Calculated properties

At the r²SCAN with HSE06 band edges level, a H interstitial defect (H_i) in dolomite-type BaTi(BO3)2 (remark: The perfect crystal gains by a distortion that a defect or a carrier set off in another calculation, so it is probably unstable at 0 K, and these numbers are for the undistorted form) shows a number of unpaired electrons (q = +1) of 0.00, a number of unpaired electrons (q = 0) of 1 and a number of unpaired electrons (q = -1) of 0.00. At the r²SCAN with HSE06 band edges level, Mn replacing Be (Mn_Be) in B3 BeTe shows a number of unpaired electrons (q = 0) of 5. According to r²SCAN with HSE06 band edges, N on S's site in KSnPS4 in P21/c (site 4e at 0.13 0.08 0.93) has a number of unpaired electrons (q = +1) of 0.00, a number of unpaired electrons (q = 0) of 1 and a number of unpaired electrons (q = -1) of 0.00. At the r²SCAN+rVV10 with HSE06 band edges level, a Te vacancy defect (Vac_Te) in ordered MgTe0.25Se0.75 in R3m, #160 shows a number of unpaired electrons (q = +2) of 0.00, a number of unpaired electrons (q = +1) of 1 and a number of unpaired electrons (q = 0) of 0.00. At the r²SCAN with HSE06 band edges level, Y on the Ag site (Y_Ag) in YAgSe2 in P212121, #19 shows a number of unpaired electrons (q = +2) of 0.00, a number of unpaired electrons (q = +1) of 1 and a number of unpaired electrons (q = 0) of 0.00. According to r²SCAN with HSE06 band edges, C replacing O (C_O) in Hf3O3N2 in Cm, #8 (position 2a, x/a = 0.17, y/b = 0, z/c = 0.87) (remark: further charges may be stable) has a number of unpaired electrons (q = +4) of 0.00, a number of unpaired electrons (q = +3) of 1, a number of unpaired electrons (q = +2) of 0.00 and a number of unpaired electrons (q = -2) of 0.00. According to r²SCAN+rVV10 with HSE06 band edges, F replacing Se (F_Se) in Ag2SnSeS2 in Cmc21, #36 has a number of unpaired electrons (q = +1) of 0.00, a number of unpaired electrons (q = 0) of 1 and a number of unpaired electrons (q = -1) of 0.00. At the r²SCAN with HSE06 band edges level, a Ba vacancy defect (Vac_Ba) in Ba3MgNb2O9 in P-3m1, #164 (Wyckoff position 2d (1/3, 2/3, 0.33)) shows a number of unpaired electrons (q = +2) of 0.00, a number of unpaired electrons (q = +1) of 1, a number of unpaired electrons (q = 0) of 0.00, a number of unpaired electrons (q = -1) of 1 and a number of unpaired electrons (q = -2) of 0.00. At the r²SCAN with HSE06 band edges level, Ag on Cd's site in CdPdF6 in R-3 shows a number of unpaired electrons (q = +1) of 2, a number of unpaired electrons (q = 0) of 1 and a number of unpaired electrons (q = -1) of 0.00. At the r²SCAN with HSE06 band edges level, S on F's site in MgGaF5 in C2221 (site 4a at 0.66 0 0) (remark: further charges may be stable) shows a number of unpaired electrons (q = +3) of 0.00, a number of unpaired electrons (q = +2) of 1, a number of unpaired electrons (q = +1) of 0.00, a number of unpaired electrons (q = 0) of 1 and a number of unpaired electrons (q = -1) of 0.00. At the r²SCAN with HSE06 band edges level, an Os interstitial (Os_i) in LiMg4Os2H13 in P63/mmc, #194 shows a number of unpaired electrons (q = -4) of 0.00. At the r²SCAN+rVV10 with HSE06 band edges level, Al replacing Mg (Al_Mg) in ordered MgBr0.5Cl1.5 in R-3m, #166 (9e (0.5, 0, 0)) shows a number of unpaired electrons (q = +1) of 0.00, a number of unpaired electrons (q = 0) of 1 and a number of unpaired electrons (q = -1) of 0.00.